DFT results

When a silicon–germanium divacancy (V_{Si}–V_{Ge}) in zinc-blende Si0.5Ge0.5 (an ordered alloy, charge -3, spin 1/2, about C1 symmetry, nucleus: Ge with 3 Si at 2.43 to 2.45 Å, 3.3 Å from the atom with the most spin) is calculated with DD-PBE0 on HSE06 geometries (remark: sensitive to the k-mesh), the Voronoi atomic spin population ρ is 0.023 electrons.
We ran PBE0-D3(BJ)/SMD//B3LYP-D4 on the cleavage of the Si–N bond of the silicon nitride cluster model Si(NH2)3-NHSi(OH)3 by H3PO4 in aqueous solution (3 additional explicit water molecules, 1 M etchant, associative mechanism) (remark: this method missed its lab check) and found that its ΔG(TS4) vs. separated reactants (Si–N cleavage, 25 °C) is -39.6 kJ/mol and its ΔG of the product complex vs. separated reactants (25 °C) is -58.8 kJ/mol.
When a Si interstitial (Si_{i}) in Si (silicon) (charge -1, spin 1/2, about C2v symmetry, nucleus: Si with 4 Si at 2.34 to 2.35 Å, 3.98 Å from the atom with the most spin, mean of 4 alike) is calculated with hybrid DFT (HSE06) (remark: probably depends on the cell's size; sensitive to the k-mesh; the isotropic part lacks core polarization), the ²⁹Si A-tensor principal component of least magnitude is -37.8 MHz, the median-magnitude eigenvalue of A(²⁹Si) is -38.0 MHz and the silicon-29 hyperfine interaction along the principal axis of strongest coupling is -39.3 MHz.
We ran r2SCAN+rVV10 on a (110) superlattice of rutile TiO2 and SnO2 (3 and 1 cation planes in turn, stress-free, space group P1) (remark: not checked against measurements; the rutile cell can't hold a distortion that may lower it) and found that its O contribution to the valence band maximum is 0.99, its Ti-projected weight of the conduction band edge is 0.89 and its O-projected weight of the conduction band edge is 0.07.
When the etch step (*N)3Si(NH2) + HF(g) → (*N)3SiF + NH3(g) (HF replacing NH2) on amorphous Si3N4 with 4.3 NH2 and 4.3 NH per nm² (at the Si that starts bonded to N at 1.72, N at 1.75, N at 1.77 and N at 1.77 Å, whose 1.72 Å bond breaks, 1.16 nm² cell) is calculated with transition-state theory on r2SCAN+rVV10 (remark: this method missed its lab check on barriers; its edge-sharing tetrahedra may be unusually reactive; one patch of a glass that a learned potential made; one site of one small amorphous model; the surface is metastable, as it has a lower form), the log10 of the elementary-step rate per free surface site in s⁻¹ from the gas at p = 1 Torr and T = 250 °C is 0.9, the log10 of the elementary-step rate per free surface site in s⁻¹ from the gas at p = 1 Torr and T = 600 °C is 1.3, the log10 k (k in s⁻¹, reaction from the adsorbed state, 25 °C) is -6.1, the log10 k (k in s⁻¹, reaction from the adsorbed state, 250 °C) is 1.8 and the log10 k (k in s⁻¹, reaction from the adsorbed state, 600 °C) is 5.9.
When the elementary step BH* → B* + H* on F/Mo(110) (F precoverage 10.7 nm⁻²) (in-plane cell area 1.12 nm²) is calculated with rev-vdW-DF2 (remark: this method missed its lab check on clean surfaces' barriers; the layer has a lower arrangement that the search missed; the barrier may be too high, as the path starts above the reactants' lowest state), the E_a,rev (from separately adsorbed products) is 0.50 eV and the difference in gas-referenced transition-state energy between the covered and clean surfaces (covered − clean) is 0.47 eV.
We ran r2SCAN+rVV10 on a free-standing (010) film of 12 cation layers cut from polar orthorhombic (Pca21) ZrO2 (polar axis c, bare) (remark: not checked against measurements) and found that its polar displacement at the film center normalized to the bulk value (along the bulk polar direction) is 101 %, its size of the in-plane polar shift between the cation and anion sublattices in the middle of the film is 0.292 angstrom and its size of the out-of-plane polar shift between the cation and anion sublattices in the middle of the film is 0.000 angstrom.
We ran LAK on r2SCAN geometries on a hydroxyl's H at interstitial H (charge -1; with two electrons trapped on metals) in amorphous multicomponent oxide with In, Ga and Zn cations in a mole ratio of 4:2:3 (remark: such values missed their lab check, which had only other elements; a learned potential made the glass; most sites may ionize in a larger cell; some sites include a lasting rearrangement of the glass; most sites are probably less stable than at charge +1) and found that its absolute ²H quadrupole coupling constant C_Q, averaged over 23 sites is 0.227 MHz, its minimum magnitude of the ²H quadrupolar coupling constant C_Q over 23 sites is 0.111 MHz, its highest absolute value of C_Q(²H) across 23 sites is 0.291 MHz, its 1σ width of the distribution of ²H quadrupolar coupling (C_Q) magnitudes over 23 sites is 0.051 MHz, its mean abs(C_Q) for ²H over the 3 sites whose O is coordinated to 1 Ga + 1 Zn is 0.184 MHz and its size of the quadrupole coupling C_Q of ²H (mean over the 4 sites where its O is bonded to 2 In) is 0.227 MHz.